Calculated properties

| crystal | space group | functional | result |
|---|---|---|---|
| Zr<sub>5</sub>In<sub>12</sub>Sn<sub>3</sub> | I4/m | r2SCAN | ΔH<sub>f</sub> -0.3 eV per atom |
| Mo<sub>2</sub>AlB<sub>2</sub> | Pmmn | r2SCAN | magnetic moment 0.0 μ_B/atom |
| Ti3NbGaGe7 | Imm2 | r2SCAN | density ρ 6.99 g/cm^3; signed distance to the hull of all other phases (positive above) 35 meV/atom; cohesion energy 4.60 eV per atom; DOS at the Fermi level 0.25 per eV per atom |
| (110) Fe<sub>3</sub>Cd<sub>2</sub>B surface | P4<sub>1</sub>32 | r2SCAN | WF 4.3 eV |